Computed values

[LAK ΔSCF on r²SCAN geometries] amorphous gallium zinc oxide with an atomic Ga:Zn ratio of 2:1, Ga atom (with a share of the trapped electrons; neighbours O at 1.85, 1.88 and 1.90 Å; nearest metal Zn at 2.49 Å; 4.39 Å from the defect) at interstitial H (charge -1; as a hydroxyl; nearest metals Ga at 2.3 Å, Zn at 2.4 Å, Ga at 2.5 Å, Ga at 2.5 Å and Zn at 2.7 Å) (remark: not checked against measurements; a learned potential made the glass; metals trap two of the electrons; includes a lasting rearrangement of the glass; without the cell's charged background, about 0.2 eV higher per unit of positive charge): core-level Ga 2p binding-energy shift (relative to its element's mean in the defect-free film) = -0.48 eV
[PBEsol on HSE06 geometries] beta-silicon nitride, silicon–carbon defect pair (Si_N–C_N), charge +1, spin 1/2, on the N site with 3 Si at a mean 1.73 Å and the N site with 3 Si at a mean 1.73 Å, about C1 symmetry, nucleus: Si with 1 C at 1.88 Å and 3 Si at 2.21 to 2.32 Å, part of the defect and with the most spin (remark: this charge is never the stable one; the isotropic part lacks core polarization): isotropic ²⁹Si hyperfine coupling a = -10.8 MHz, axial ²⁹Si hyperfine coupling b (A∥ = a + 2b) = -49.7 MHz
[PBEsol] bare Rh(111), band of the bend of CH bonded to two C and Rh (mixed with the C-C stretch of CH bonded to two C and Rh; the 4th highest in wavenumber of 6 such; 2 modes per cell) at the reacting site before the step C5H5* + H* → CpH (earlier: CpH dissociates at a bond to H), 1.0 nm² cell (remark: not checked against measurements): infrared intensity (per cell, field normal to the surface) = 0.1 km/mol
[harmonic transition-state theory on optB88-vdW//rev-vdW-DF2] Ir(CH2CHCH2)(CO)3* → Ir(CH2CHCH)(CO)3* + H* on Ir(111) precovered with 3.1 CH2CHCH2/nm², 1.61 nm² surface supercell (remark: the same calculation in rev-vdW-DF2 missed its lab check on clean surfaces' barriers; the barrier may be far too high, as the path may not begin at the reactant's lowest pose; may be too fast, as any rise to the separated fragments isn't counted): log10 of the reaction probability per collision from the gas (300 °C, if the layer doesn't block it) = 0.0
[PBEsol on HSE06 geometries] alpha-aluminium oxide, silicon–carbon defect pair (Si_Al–C_O), charge +1, spin 1, about C1 symmetry, nucleus: Al with 5 O at 1.81 to 1.99 Å and 1 C at 2.18 Å, 2.18 Å from the atom with the most spin: quadrupole coupling eQVzz/h of ²⁷Al = 4.40 MHz, net spin on the atom (in its Voronoi cell) = 0.070 electrons
[r²SCAN-D4/SMD//B3LYP-D4 with no outer waters] the aqueous conversion of [WO(C6H4O2)2(OH)]⁻ (distorted octahedral, singlet, ligand bound by 4 phenolic O) to [WO2(C6H4O2)(C6H5O2)(H2O)]⁻ (octahedral, singlet, ligand bound by 3 phenolic O, protonated at phenolic O), balanced by liquid water; ligand, in any protonation state: catecholate (remark: not checked against measurements): standard Gibbs energy change at 25 °C = 20.2 kJ/mol
[rev-vdW-DF2] C2H6* → C2H5* + H*, Al/Cu-terminated η2-CuAl(001), axes b < c < a: C-H distance in the transition state (breaking bond) = 1.58 Å, magnitude of the transition state's imaginary frequency (rigid slab) = 1170 cm-1, net Bader charge on the adsorbate in the transition state = -0.58 e, zero-point correction to the forward barrier = -0.17 eV
[G0W0@ωB97X-D3(BJ)//ωB97X-D3(BJ)] gaseous Rh(acac)(C2H4), name: (acetylacetonato)(ethylene)rhodium (remark: not checked against measurements): binding energy of occupied level 25 (counted from the highest, with levels of like energy grouped) = 23.9 eV, binding energy of occupied level 26 (counted from the highest, with levels of like energy grouped) = 24.6 eV, binding energy of occupied level 27 (counted from the highest, with levels of like energy grouped) = 31.4 eV
[HISS] substitutional Sn on the Ga site near the a-SiO2/a-InGaZnO4 interface, model 2, 6.3 Å into the amorphous InGaZnO4 from interface 1, at a site bonded to 4 O, Fermi level at the VBM of amorphous InGaZnO4, against grey Sn and α-Ga (remark: one site in one model; a hybrid's energy for a metal is a doubtful reference; not checked against measurements): formation energy (charge +1) = -1.19 eV
[PBE0-D3(BJ)/SMD//B3LYP-D4] breaking of the germanium-germanium bond in GeH2(GeH3)-GeH3 (a molecular model of germanium) by the HF2⁻ ion in water, with 4 extra water molecules treated explicitly, 1 mol L⁻¹ etchant, direct pathway involving no adduct (remark: this method missed its lab check; no saddle was found, so a constrained structure stands in for it): Gibbs energy of the first transition state relative to the separated reactants (Ge-F forms and Ge-Ge breaks, 25 °C) = 147.7 kJ/mol
[ωB97M-V//r²SCAN+rVV10] LaF3(0001), ligand transfer F* + SiF2Cl2 → Cl* + SiF3Cl, which hands Cl to a top La atom (originally bonded to 9 F), 1.33 nm² cell (remark: not checked against measurements): adsorption energy before reaction (negative if bound) = -0.92 eV
[DD-r²SCAN] magnesia, substitutional rhenium impurity at the magnesium site, overall spin moment 2 μB when the defect charge is +1, 1 μB when it is 0: mass-weighted displacement ΔQ between the charge states (+1/0) = 1.10 amu^½ Å, largest displacement of an atom between the charge states (+1/0) = 0.10 Å
[ωB97M-V/SMD//B3LYP-D4] HF-mediated Ge–O bond scission in the SiGe model cluster GeH(SiH3)2-OH in water, 3 added explicit waters, c(etchant) = 1 mol/L, along the associative path (remark: this method missed its lab check; no saddle was found, so a constrained structure stands in for it): Gibbs energy of the second transition state relative to the separated reactants (Ge-O breaks, 25 °C) = 15.2 kJ/mol
[r2SCAN] Ru2Al3 [I4/mmm], Na migration by the vacancy mechanism, on Ru's site, paired with a vacancy of Ru (remark: this method missed its lab check; an upper bound): activation energy of diffusion at a fixed vacancy concentration = 2.66 eV
[PBEsol on r²SCAN+rVV10 geometries] a shorted capacitor of polar (Pca21) Hf0.5Zr0.5O2 (111) between Ir(111) electrodes, 6 cation planes thick, ordered alloy, fcc Ir strained to fit the film, abrupt single-domain model, polarization counted from cubic fluorite, with 1/2 O removed and 1/2 N added for each outermost cation at its top interface, polarized away from the top interface (remark: not checked against measurements): out-of-plane electric field in the film (negative if it opposes the polarization) = 1.8 MV/cm
[r2SCAN] amorphous In-Ga oxide (In:Ga = 2:1), O atom (bonded to 4 In; to 3 In without the defect; 2.53 Å from the defect) at an O vacancy (charge +2; the missing O was bonded to 2 In and 1 Ga; nearest metals Ga at 1.9 Å, In at 2.5 Å, In at 2.8 Å, In at 3.2 Å and In at 3.6 Å) (remark: not checked against measurements; a learned potential made the glass; includes a lasting rearrangement of the glass; without the cell's charged background, about 0.2 eV higher per unit of positive charge; with the core hole its sign may differ): initial-state O 1s binding-energy shift (relative to its element's mean in the defect-free film) = 0.21 eV, initial-state O 1s binding-energy shift (relative to the same atom without the defect) = 0.30 eV